DFT results

MgTlSbCl6 (space group P312) was studied in PET-OMat-S (machine-learned potential), where its second-order elastic constant C44 equals 5.91 GPa, its Poisson's ratio (Voigt–Reuss–Hill average) equals 0.334, its longitudinal wave velocity of the polycrystalline aggregate equals 2.726 km s⁻¹, its transverse sound velocity vt of the polycrystalline aggregate equals 1.362 km s⁻¹ and its elastic Debye temperature θD equals 143.5 K.
Within MACE-MPA-0 (machine-learned potential), Ta2Ti3C2N3 (space group P-6m2) is found to have a second-order elastic constant C44 of 34.21 GPa, a Poisson's ratio (Voigt–Reuss–Hill average) of 0.352, a longitudinal wave velocity of the polycrystalline aggregate of 6.792 km s⁻¹, a transverse sound velocity vt of the polycrystalline aggregate of 3.247 km s⁻¹ and an elastic Debye temperature θD of 494.6 K.
tetragonal MgCd2S2Se (space group I-4m2) was studied in PET-OMAD-S (machine-learned potential), where its second-order elastic constant C44 equals 23.13 GPa, its Poisson's ratio (Voigt–Reuss–Hill average) equals 0.369, its longitudinal wave velocity of the polycrystalline aggregate equals 4.202 km s⁻¹, its transverse sound velocity vt of the polycrystalline aggregate equals 1.915 km s⁻¹ and its elastic Debye temperature θD equals 219.7 K.
tetragonal Ca2GeSiN4 (space group I-4) was studied in MACE-MPA-0+D3(BJ) (machine-learned potential), where its second-order elastic constant C44 equals 92.30 GPa, its Poisson's ratio (Voigt–Reuss–Hill average) equals 0.296, its longitudinal wave velocity of the polycrystalline aggregate equals 7.399 km s⁻¹, its transverse sound velocity vt of the polycrystalline aggregate equals 3.980 km s⁻¹ and its elastic Debye temperature θD equals 570.4 K.